Computed values

We ran r²SCAN on an O atom (bonded to 2 In and 1 Ga; to 2 In, 1 Ga and 1 Zn without the defect; 2.49 Å from the defect) at an O vacancy (charge +2; the missing O was bonded to 1 In, 2 Ga and 1 Zn; nearest metals In at 2.2 Å, Zn at 2.4 Å, Ga at 2.5 Å, Ga at 2.8 Å and In at 3.1 Å) in amorphous InGaZnO4 (cooled at 3 K/ps) (remark: such values missed their lab check; a learned potential made the glass) and found that its NQCC C_Q for ¹⁷O is 4.80 MHz and its EFG asymmetry parameter η is 0.11.